Simulation summary

MgZn2S2Se (space group I-4m2) by DFT (PBE) → hole mass (harmonic mean over directions) 0.418 m_e, shear modulus (Hill average) 25.70 GPa, Young's modulus (Hill average) 67.66 GPa, elastic constant C11 105.0 GPa, elastic constant C12 29.38 GPa
fluorite-type PtAl<sub>2</sub>(111) slab (space group Fm-3m, No. 225), 10.2 Å thick layer by PW91 (remark: doubtful) → density of states within about 0.2 eV of the Fermi level 0.400 states/eV per atom
Hf2TiC3 (space group P-3m1), (10-10) surface, 5.5 Å film by DFT-LDA → work function 4.0 eV
B1 PbSe, neutral point defect Li<sub>i</sub>, Se-rich limit, 32-atom supercell by r2SCAN meta-GGA (remark: doubtful: it includes the strain energy of another functional's geometry) → formation energy -0.7 eV